Simulation summary

Q: What does r2SCAN+rVV10 give for ordered Mg0.5Hg0.5Te (space group Pmn2_1) (at 300 K)?
A: The median mean free path (MFP) of heat-conducting phonons is 20 nm, the median phonon group velocity (heat-carrying modes) is 1.4 km s⁻¹ and the median τ of heat-carrying phonons is 13 ps.

Q: What does r2SCAN+U give for perovskite neodymium manganite (at 300 K)?
A: The median mean free path (MFP) of heat-conducting phonons is 43 nm, the median phonon group velocity (heat-carrying modes) is 3.0 km s⁻¹ and the median τ of heat-carrying phonons is 13 ps.

Q: What does r2SCAN give for NdBO3 (space group P-1) (at 600 K)?
A: The median mean free path (MFP) of heat-conducting phonons is 5.3 nm, the median phonon group velocity (heat-carrying modes) is 2.8 km s⁻¹ and the median τ of heat-carrying phonons is 1.6 ps.

Task: estimate the r2SCAN result for K2Ti4O9 (space group C2/m) (at 300 K).
Answer: median mean free path (MFP) of heat-conducting phonons 6.6 nm, median phonon group velocity (heat-carrying modes) 2.7 km s⁻¹ and median τ of heat-carrying phonons 2.7 ps

Task: estimate the r2SCAN+rVV10 result for pilsenite (Bi4Te3) (at 300 K) (remark: Its ground state's k-mesh showed a gap that its calculated bands lack, so these runs had an insulator's smearing and k-points, and their numbers may be far off).
Answer: median mean free path (MFP) of heat-conducting phonons 19 nm, median phonon group velocity (heat-carrying modes) 1.1 km s⁻¹ and median τ of heat-carrying phonons 16 ps

Task: estimate the r2SCAN+rVV10 result for Tl3AsS4 fangite (at 300 K).
Answer: median mean free path (MFP) of heat-conducting phonons 9.2 nm, median phonon group velocity (heat-carrying modes) 0.98 km s⁻¹ and median τ of heat-carrying phonons 8.8 ps

Q: What does r2SCAN+U give for SrBiMnFeO6 (space group R3) (at 300 K)?
A: The median mean free path (MFP) of heat-conducting phonons is 49 nm, the median phonon group velocity (heat-carrying modes) is 3.1 km s⁻¹ and the median τ of heat-carrying phonons is 12 ps.

Task: estimate the r2SCAN+U result for Ga2VMoO6 (space group C2/c) (at 300 K).
Answer: median mean free path (MFP) of heat-conducting phonons 93 nm, median phonon group velocity (heat-carrying modes) 3.1 km s⁻¹ and median τ of heat-carrying phonons 22 ps

Q: What does r2SCAN+rVV10 give for TiSe3 (space group P21/m) (at 600 K)?
A: The median mean free path (MFP) of heat-conducting phonons is 8.3 nm, the median phonon group velocity (heat-carrying modes) is 2.2 km s⁻¹ and the median τ of heat-carrying phonons is 3.5 ps.

Task: estimate the r2SCAN result for Ti3Al (space group P63/mmc) (at 600 K).
Answer: median mean free path (MFP) of heat-conducting phonons 13 nm, median phonon group velocity (heat-carrying modes) 3.5 km s⁻¹ and median τ of heat-carrying phonons 4.4 ps

Q: What does r2SCAN give for SrMgAsF (space group P4/nmm) (at 600 K)?
A: The median mean free path (MFP) of heat-conducting phonons is 6.5 nm, the median phonon group velocity (heat-carrying modes) is 2.2 km s⁻¹ and the median τ of heat-carrying phonons is 3.1 ps.

Task: estimate the r2SCAN+rVV10 result for Cu4HfTe4 (space group I-42m) (at 300 K).
Answer: median mean free path (MFP) of heat-conducting phonons 79 nm, median phonon group velocity (heat-carrying modes) 1.8 km s⁻¹ and median τ of heat-carrying phonons 37 ps

Task: estimate the r2SCAN result for Lu2ZnO4 (space group C2/m) (at 300 K).
Answer: median mean free path (MFP) of heat-conducting phonons 35 nm, median phonon group velocity (heat-carrying modes) 2.7 km s⁻¹ and median τ of heat-carrying phonons 12 ps

Q: What does r2SCAN give for TlRaIO6 (space group P312) (at 300 K)?
A: The median mean free path (MFP) of heat-conducting phonons is 18 nm, the median phonon group velocity (heat-carrying modes) is 1.9 km s⁻¹ and the median τ of heat-carrying phonons is 9.3 ps.

Q: What does r2SCAN give for ZnAl2SeS3 (space group P1) (at 300 K)?
A: The median mean free path (MFP) of heat-conducting phonons is 150 nm, the median phonon group velocity (heat-carrying modes) is 3.1 km s⁻¹ and the median τ of heat-carrying phonons is 44 ps.

Task: estimate the r2SCAN result for Ba6Lu2W3O18 (space group R-3m) (at 300 K).
Answer: median mean free path (MFP) of heat-conducting phonons 14 nm, median phonon group velocity (heat-carrying modes) 2.3 km s⁻¹ and median τ of heat-carrying phonons 6.6 ps